r2SCAN+rVV10 run on clean TiN(100) with adsorbed GeCl4, intact molecule, surface coverage 0.86 nm^-2 (remark: partly dissociated, with a bond stretched by over 18%) finished: shortest bond from adsorbate Cl to surface Ti = 2.50 Å, maximum change in Ge–Cl bond length upon adsorption = 0.389 Å